Calculated properties

## orthorhombic Pbca (antipolar) HfO2 doped with La at a 6.25% cation-site fraction and O-deficient through 1.56% compensating and 1.56% uncompensated O-site vacancies, fully relaxed, single Hf30La2O62 SQS
r2SCAN+rVV10 results
crystal volume per cation-sublattice site: 33.43 Å3

## polar orthorhombic (Pca21) ZrO2 with Ti on 12.5% of the cation sites, (111) film at +2% biaxial strain, one quasi-random Zr28Ti4O64 cell, uniform polarization reversal through the tetragonal structure
r2SCAN+rVV10 results
remark: the polar phase is strongly distorted
volume per cation site at the transition state: 34.00 Å3
theoretical energy gap (at the transition state): 3.46 eV

## polar orthorhombic HfO2 (space group Pca2_1) with 3.12% of the cations replaced by Ca and 3.12% by W, unstressed, one Hf30CaWO64 SQS, uniform polarization inversion, polar → tetragonal → reversed polar
r2SCAN+rVV10 results
volume per cation site at the transition state: 33.38 Å3
theoretical energy gap (at the transition state): 3.18 eV

## halite-structured AlN with a cation-site Si occupancy of 8.33% and an anion-site C occupancy of 8.33%, fully relaxed, single Al44Si4C4N44 SQS
r2SCAN+rVV10 results
crystal volume per cation-sublattice site: 16.46 Å3

## wurtzite AlN with Mg on 25% of the cation sites and Ge on 25% of the cation sites, stress-free, one quasi-random Al24Mg12Ge12N48 cell, uniform polarization reversal through the layered hexagonal structure
r2SCAN+rVV10 results
volume per cation site at the transition state: 20.79 Å3
axial ratio c/a at the transition state: 1.277
theoretical energy gap (at the transition state): 1.46 eV

## ZrO2:Be (Pca2₁, 3.12% cation-site substitution, 1.56% of O sites vacant for charge balance), lattice-matched to the polar phase's (001) plane under 0% biaxial strain, own minimum-energy orientation, cation disorder from a single Zr31BeO63 SQS
r2SCAN+rVV10 results
crystal volume per cation-sublattice site: 33.95 Å3
average in-plane stress (positive = tensile, negative = compressive): 0.1 GPa